Computed values

| Compound | Symmetry | Case | Functional | Remark | Result |
|---|---|---|---|---|---|
| La2Y3LuO9 | P3m1 | neutral Y vacancy (site 3 of 3), 45-atom cell | r²SCAN | - | mean outward relaxation of the nearest neighbours around the defect 0.258 Å; maximum host-atom displacement 0.796 Å |
| rhombohedral polonium | - | neutral interstitial Ar atom, 32-atom cell, from the pure elements | r²SCAN | doubtful: it includes the strain energy of another functional's geometry | formation energy 3.1 eV |